formula  case  theory  remark  integrated IR absorption intensity per cell, polarised along the surface normal [km/mol]
clean Ag(111)  band of the rock of CH3 bonded to Si (mixed with the antisymmetric Si-C stretch of CH3 bonded to Si; the 2nd highest in wavenumber of 3 such; 2 modes per cell) at the reacting site after the step SiMe3(NMe2) → SiMe3* + NMe2*, 1.2 nm² cell  r2SCAN+rVV10  not checked against measurements; the product may have lower forms  0.1
OH-covered monoclinic HfO₂(1̄11) (2.3 terminal OH nm⁻², 2.3 bridging OH nm⁻²)  band of the Mo-O stretch of O bonded to Mo (the higher in wavenumber of 2 such; one mode per cell) at the reacting site after the step O-H* + MoOCl4 → O-MoOCl3* + HCl, 1.3 nm² cell  r2SCAN+rVV10  not checked against measurements; other bonds also changed, which the equation doesn't show; the product may have lower forms  82